Computed values

At the TM level, a neutral Bi-on-As antisite in Sc4AsSb2Bi in P2/m (32-atom cell, from the pure elements) (remark: doubtful: it includes the strain energy of another functional's geometry) shows a formation energy of 1.13 eV.

According to PET-OMat-S (machine-learned potential), the neutral cadmium vacancy (site 2 of 4) in Cd2 Mg1 S3 in Cm (36-atom cell, μ$_i$ = μ$_i$(pure element)) has a formation energy of 3.99 eV.

At the optPBE-vdW level, a neutral lithium interstitial in ordered VW$_{0.5}$Mo$_{0.5}$S$_4$ in P-6m2 (36-atom cell, μ$_i$ = μ$_i$(pure element)) (remark: doubtful: it includes the strain energy of another functional's geometry) shows a formation energy of -1.91 eV.

According to BLYP, the neutral oxygen vacancy (site 2 of 4) in Nb1 O9 Sr3 Ti2 in Cmmm (30-atom cell, μ$_i$ = μ$_i$(pure element)) (remark: doubtful: it includes the strain energy of another functional's geometry) has a formation energy of 6.15 eV.

According to GGA-PBEsol, neutral copper on the palladium site (next to 3 Cu, 5 In and 3 Ni) in Cu1 In2 Ni1 Pd1 in P3m1 (30-atom cell, μ$_i$ = μ$_i$(pure element)) has a formation energy of 0.71 eV.

At the HSE06 level, the neutral bromine vacancy (12-fold site) in layered antiperovskite Li$_7$O$_2$Br$_3$ (24-atom cell, μ$_i$ = μ$_i$(pure element)) shows a formation energy of 4.03 eV.

At the PET-OMat-S (machine-learned potential) level, the neutral carbon vacancy in C6 Cs2 Fe1 Mg1 N6 in Fm-3m (32-atom cell, μ$_i$ = μ$_i$(pure element)) shows a formation energy of 3.35 eV.

According to GGA-PBEsol, the neutral copper vacancy in Cu1 Ni9 Si2 in P4/mmm (48-atom cell, μ$_i$ = μ$_i$(pure element)) has a formation energy of 1.65 eV.

According to r²SCAN, a neutral Au vacancy (next to 5 Au and 5 Mn) in Mn2Au3Al in P4mm (24-atom cell, from the pure elements) has a formation energy of 1.22 eV.

At the r²SCAN level, a neutral oxygen interstitial in Ca5 Mg1 S6 in C2/m (36-atom cell, μ$_i$ = μ$_i$(pure element)) shows a formation energy of -0.81 eV.

According to GGA-PBEsol, neutral selenium on the tellurium site (site 4 of 4) in ordered Hg$_{0.6}$Zn$_{0.4}$Se$_{0.2}$Te$_{0.8}$ in Imm2 (30-atom cell, μ$_i$ = μ$_i$(pure element)) has a formation energy of -0.25 eV.

According to HSE06, neutral hafnium on the zirconium site (site 3 of 3) in Hf1 N7 Zr6 in C2/m (28-atom cell, μ$_i$ = μ$_i$(pure element)) (remark: doubtful: it includes the strain energy of another functional's geometry) has a formation energy of 0.18 eV.

At the r2SCAN+rVV10 level, the neutral chlorine vacancy (next to 3 Mn) in Cl6 Mg1 Mn2 in C2/m (36-atom cell, μ$_i$ = μ$_i$(pure element)) (remark: not the ground state) shows a formation energy of 4.11 eV.

According to GGA-PBEsol, neutral interstitial arsenic in As3 Rb2 in Fmmm (30-atom supercell, As-rich conditions) has a formation energy of 1.06 eV.

At the r2SCAN+SOC level, the neutral zinc vacancy (site 6 of 8) in ordered ZnS$_{0.125}$Se$_{0.5}$Te$_{0.375}$ in Pm (32-atom cell, μ$_i$ = μ$_i$(pure element)) (remark: doubtful: it includes the strain energy of another functional's geometry) shows a formation energy of 3.01 eV.

At the HSE06 level, the neutral germanium vacancy (10-fold site) in Ba1 Ge4 Pd6 in P-6m2 (33-atom cell, μ$_i$ = μ$_i$(pure element)) (remark: doubtful: it includes the strain energy of another functional's geometry) shows a formation energy of 1.13 eV.

According to PET-OMAD-S (machine-learned potential), a neutral Ti vacancy in Ti6N in P-31m (28-atom cell, N-rich) has a formation energy of 2.04 eV.

At the r2SCAN+D3(BJ) level, neutral selenium on the sulfur site (site 1 of 6) in Cd4 S6 Se1 Zn3 in R3m (42-atom cell, μ$_i$ = μ$_i$(pure element)) (remark: doubtful: it includes the strain energy of another functional's geometry) shows a formation energy of 0.32 eV.

According to GGA-PBEsol, neutral phosphorus on the arsenic site (site 4 of 4) in Al3 As4 In3 P2 in P3m1 (48-atom cell, μ$_i$ = μ$_i$(pure element)) has a formation energy of -0.20 eV.

At the GGA-PBEsol level, neutral manganese on the lithium site in As1 Li1 Mn1 in P4/nmm (24-atom cell, μ$_i$ = μ$_i$(pure element)) shows a formation energy of 1.80 eV.

According to HSE06, neutral zirconium on the ruthenium site in Ge2 Ru1 Zr2 in P4/mbm (30-atom cell, μ$_i$ = μ$_i$(pure element)) (remark: doubtful: it includes the strain energy of another functional's geometry) has a formation energy of 2.05 eV.

At the SCAN+rVV10 level, neutral nickel on the zinc site in ordered Mg$_{0.5}$Zn$_{0.5}$Ni$_2$ in F-43m (24-atom cell, μ$_i$ = μ$_i$(pure element)) (remark: doubtful: it includes the strain energy of another functional's geometry) shows a formation energy of 0.87 eV.

According to GGA-PBEsol, the neutral scandium vacancy (site 1 of 2) in Ag1 Sc1 Te2 in P2/m (32-atom cell, μ$_i$ = μ$_i$(pure element)) has a formation energy of 3.60 eV.

At the GGA-PBEsol level, neutral gallium on the scandium site in Al2 Ga3 N6 Sc1 in P-4m2 (48-atom cell, μ$_i$ = μ$_i$(pure element)) shows a formation energy of 1.91 eV.

At the r²SCAN level, neutral zinc on the tellurium site (site 3 of 3) in ordered Cd$_{0.6}$Zn$_{0.4}$Te in I-4m2 (30-atom cell, μ$_i$ = μ$_i$(pure element)) shows a formation energy of 3.37 eV.

At the r²SCAN level, a neutral Mo vacancy (next to 2 Cr, 8 Ir and 2 Mo) in Mo2CrIr5 in Amm2 (32-atom cell, from the pure elements) shows a formation energy of 2.89 eV.

At the GGA-PBEsol level, neutral gold on the germanium site in Au1 Ca3 Ge2 In3 in P31m (27-atom cell, μ$_i$ = μ$_i$(pure element)) shows a formation energy of -0.25 eV.

According to GGA-PBEsol, neutral chromium on the arsenic site in As2 Ba1 Cr1 Cu1 in I-4m2 (25-atom cell, μ$_i$ = μ$_i$(pure element)) (remark: doubtful) has a formation energy of 3.55 eV.

According to MACE-MPA-0 (machine-learned potential), the neutral iron vacancy in Yb$_2$FeS$_4$ thiospinel (28-atom cell, μ$_i$ = μ$_i$(pure element)) has a formation energy of 4.28 eV.

According to r2SCAN+D4, a neutral oxygen interstitial in Cd3 Se2 Te1 in I-4m2 (30-atom cell, μ$_i$ = μ$_i$(pure element)) has a formation energy of 0.04 eV.

At the GGA-PBEsol level, neutral niobium on the copper site in Cu1 Nb1 Rh2 in P4/mmm (32-atom cell, μ$_i$ = μ$_i$(pure element)) shows a formation energy of 0.70 eV.

According to PBEsol+D3(BJ), the neutral zinc vacancy (site 3 of 6) in Mg1 Se7 Zn6 in R3m (42-atom cell, μ$_i$ = μ$_i$(pure element)) (remark: doubtful: it includes the strain energy of another functional's geometry) has a formation energy of 3.57 eV.